Simulation summary

Compound; Space group; Method; Remark; Result
ErHPo; P-6m2; r2SCAN shifted to the HSE06 gap; 4f levels left out; "calculated absorption onset relative to the band gap 0.24 eV; absorption threshold for vertical transitions at α = 10 μm⁻¹ 2.86 eV; direct absorption coefficient at 589 nm 0.00 per μm; ideal PCE at 0.5 μm absorber thickness (direct transitions only) 15.5 %"
monoclinic TlSr₂SbO₆; P2₁/c; r2SCAN; -; "number of electrons in occupied 6s states per Tl atom 0.8; band center ε_6s − E_VBM of occupied Tl states -5.47 eV; number of electrons in occupied 6p states per Tl atom 0.7; band center ε_6p − E_VBM of occupied Tl states -2.86 eV; number of electrons in occupied 5s states per Sb atom 0.7; band center ε_5s − E_VBM of occupied Sb states -7.33 eV"